Task: estimate the r²SCANh result for Cd2Re2O7 in Fd-3m.
Answer: E_form -1.53 eV atom⁻¹